formula & case & functional & remark & result \\
\hline
N_O in a-InGaZnO$_4$ & O position with first-shell In at 2.05, 2.06, 2.12 Å in the undefected host, E$_F$ at the CB minimum, (1/2)N$_2$ and (1/2)O$_2$ as energy references & HISS & a learned potential made the glass; not checked against measurements, and a related check on crystals missed; a single hole may be bound too weakly; one site in one model & E^f (q = 0) 4.67 eV \\
methylated a-SiO$_2$ slab modeling SiOCH, bearing 2.8 Si-CH$_3$ groups and 1.4 OH groups per nm² & reaction O-H* + SiMe3(NHSiMe3) → O-SiMe3* + SiMe3(NH2) (SiMe3(NHSiMe3) = hexamethyldisilazane), cell footprint 1.45 nm² & HSE06-D3(BJ)//r2SCAN+rVV10 & not checked against measurements; one patch of a glass that a learned potential made; the slab may have a lower form & ΔE$_r$ for forming the adsorbed products from the non-interacting reactants -1.43 eV; energy of the separated products relative to the separated reactants -0.88 eV; energy cost of desorbing the volatile by-product 0.55 eV \\